Computed values

crystal; system; functional; remark; thermochemical onset at 0 K [eV]
process e⁻ + CHF2CF2CHF2 → CHF2CF2CHF⁻ + F (DEA, gas phase, product anion as loosely associated fragments); parent molecule: 1,1,2,2,3,3-hexafluoropropane; CCSD(T)//ωB97X-D3(BJ); not checked against measurements; 2.41
the gas-phase dissociative electron attachment e⁻ + SiEt(OMe)3 → SiEt(OMe)2⁻ + OCH3; -; CCSD(T)//ωB97X-D3(BJ); not checked against measurements; 4.12
gas-phase dissociative ionization e⁻ + MnCp(C2H4)(CO)2 → MnCp(CO)2 + C2H4⁺ + 2 e⁻; -; B2GP-PLYP-D3(BJ)//ωB97X-D3(BJ); "not checked against measurements; the double hybrid and the other functionals disagree; a ground state's spin is unsure; spin-contaminated"; 12.61
gas-phase ion-pair formation e⁻ + BMe3(NHMe2) → BMe2(NHMe2)⁺ + CH3⁻ + e⁻; -; B2GP-PLYP-D3(BJ)//ωB97X-D3(BJ); not checked against measurements; 8.23